Simulation summary

single Si adatom on a MoTe2 monolayer by r2SCAN+rVV10 (remark: functionals disagree on its spin) => nearest-neighbour distance to Te at the preferred adsorption site 2.54 angstrom, zad − z_top(clean) at the lowest-energy site 2.46 angstrom, atoms-in-molecules (AIM) charge at the lowest-energy site 0.16 e, abs(μ_spin) on the adatom (Hirshfeld, lowest site) 1.32 μ_B